Calculated properties

Crystal, Symmetry, Case, Method, Remark, Specific surface energy [J m-2]
ThPtAl, "P-62m, #189", "(10-10) surface, 6.2 Å thick layer", PET-OMat-S (machine-learned potential), -, 1.3
ThPt2, "I4/mmm, #139", "(100) surface, 4.1 Å thick layer", DFT (r2SCAN), -, 1.5
tetragonal barium yttrium tantalate, -, "(100) surface, 11.8 Å thick layer", PET-OMAD-S+D3(BJ) (machine-learned potential), -, 1.6
MoSi3C4, "Cm, #8", "(010) surface, 6.1 Å thick layer", MS-PBEl, doubtful: it includes the strain energy of another functional's geometry, 2.1
Au2GaSb, "I-42d, #122", "(110) surface, 9.6 Å thick layer", hybrid DFT (HSE06), doubtful: it includes the strain energy of another functional's geometry, 0.4
CaRuIrSi2, "I-4m2, #119", "(100) surface, 4.1 Å thick layer", rev-vdW-DF2, doubtful: it includes the strain energy of another functional's geometry, 2.1
RuCo2CuAl4, "I4/mmm, #139", "(100) surface, 9.8 Å thick layer", HSE03, doubtful: it includes the strain energy of another functional's geometry, 1.6
Pb3CdSeTe3, "Cm, #8", "(010) surface, 11.0 Å thick layer", hybrid DFT (HSE06), -, 0.3
Nb4VGa3, "I4/mcm, #140", "(101) surface, 4.4 Å thick layer", DFT (PBEsol), -, 2.2
HfPtSi2, "Pmn21, #31", "(010) surface, 17.1 Å thick layer", PET-OMat-S (machine-learned potential), -, 1.6
Fe2CoNi3, "Cmmm, #65", "(010) surface, 15.7 Å thick layer", DFT (r2SCAN), -, 2.6
Y2Al, "Pnma, #62", "(001) surface, 14.1 Å thick layer", optB88-vdW, doubtful: it includes the strain energy of another functional's geometry, 1.4
TiNi6Ge6, "P6/mmm, #191", "(10-11) surface, 7.5 Å thick layer", DFT (r2SCAN), doubtful: it includes the strain energy of another functional's geometry, 1.3
Ta6WMo5, "Immm, #71", "(001) surface, 20.3 Å thick layer", EAM (force field), -, 2.1
Pb4SnSe2Te3, "Imm2, #44", "(100) surface, 8.9 Å thick layer", r2SCAN+rVV10, doubtful: it includes the strain energy of another functional's geometry, 0.4
KCl2, "C2/m, #12", "(010) surface, 10.8 Å thick layer", DFT (r2SCAN), -, 0.3